Calculated properties

(001) V<sub>2</sub>Pd<sub>5</sub> surface in C2/c, 7.0 Å film; hybrid DFT (HSE06) (remark: doubtful: it includes the strain energy of another functional's geometry); γ<sub>surf</sub> 1.63 J/m2
Hf<sub>2</sub>TaRh<sub>3</sub>Zn<sub>6</sub> in Cmm2; DFT (LDA); D(E) averaged from about 0.4 eV below to about 0.4 eV above E<sub>F</sub> 0.538 states/eV per atom